* La6 N1 O5 (C2/m), (010) facet, 16.3 Å thick: HSEsol (remark: doubtful: it includes the strain energy of another functional's geometry) γ_surf 1.36 J m-2
* Ca1 Ge2 Mn1 Pd1 (I-4m2), (100) facet, 4.1 Å thick: r²SCAN+rVV10 (remark: doubtful: it includes the strain energy of another functional's geometry) γ_surf 1.29 J m-2
* Ge1 Ni1 V1 (P2_1/m), (110) facet, 11.3 Å thick: N12 (remark: doubtful: it includes the strain energy of another functional's geometry) γ_surf 2.37 J m-2
* Mn6 Nb7 (R-3m), (10-11) facet, 4.2 Å thick: r²SCAN γ_surf 2.32 J m-2
* Al2 C1 Nb3 (P4_132), (001) facet, 5.3 Å thick: GGA-PBEsol γ_surf 2.83 J m-2
* ordered ZnSe0.2Te0.8 (I-4m2), (100) facet, 6.4 Å thick: PET-MAD-S 1.6 (machine-learned potential) γ_surf 0.39 J m-2
* Mg5 Sn2 (Ibam), (010) facet, 14.1 Å thick: r²SCAN γ_surf 0.63 J m-2
* Ba1 Hf1 Se3 (Cmcm), (001) facet, 10.4 Å thick: optB88-vdW (remark: doubtful: it includes the strain energy of another functional's geometry) γ_surf 0.52 J m-2
* Au1 Bi2 Ca1 (P4/nmm), (100) facet, 11.7 Å thick: r²SCAN-L (remark: doubtful: it includes the strain energy of another functional's geometry) γ_surf 0.46 J m-2
* ZrNbSb (I4/mmm), (001) surface, 22.3 Å film: PET-OMAD-S (machine-learned potential) γ_surf 0.92 J m-2
* Nb1 O4 W1 (I4_1md), (110) facet, 7.3 Å thick: r²SCAN γ_surf 1.40 J m-2
* Mg1 Ni2 Zr1 (Amm2), (010) facet, 8.4 Å thick: GGA-PBEsol γ_surf 1.80 J m-2
* Ca4 S3 (R-3m), (10-11) facet, 3.4 Å thick: r²SCAN γ_surf 0.79 J m-2
* C1 N2 Zn1 (R-3m), (11-20) facet, 9.7 Å thick: LDA (remark: doubtful: it includes the strain energy of another functional's geometry) γ_surf 0.78 J m-2
* wurtzite CdTe (P6_3mc), (10-10) facet, 4.0 Å thick: GGA-PBEsol γ_surf 0.23 J m-2
* UNi2As2 (P4/nmm), (100) surface, 6.2 Å film: MACE-MPA-0 (machine-learned potential) γ_surf 0.92 J m-2